Computed values

The etch step *ZrBr + HBr(g) → *ZrBr-Br + H (on 1 O), where Br is shared with Zr (HBr splitting its H-Br bond; once the site has reacted with 1 HBr) on pristine monoclinic ZrO₂(001) (1.07 nm² slab model) was studied in r2SCAN+rVV10 (remark: the surface is metastable, as it has a lower form), where its Zr–Br distance of the newly created bond at the product geometry equals 2.92 Å.